Q: What does DFT (PBEsol) give for Ru_2/β-Mo2N(001) (bare surface) (lowest-energy isomer identified, without surface reaction) (remark: the same calculation in r2SCAN+rVV10 missed its lab check; rests on an intact structure that is metastable against reacting with the surface)?
A: The per-atom dissociation energy of the supported cluster into isolated adatoms is 0.01 eV, the E_(N−1) + E_1 − E_N (adsorbed clusters and isolated adatom) is 0.02 eV, the E/atom above the bulk metal is 1.70 eV and the E_b/n relative to isolated gas-phase atoms (positive = bound) is 6.07 eV.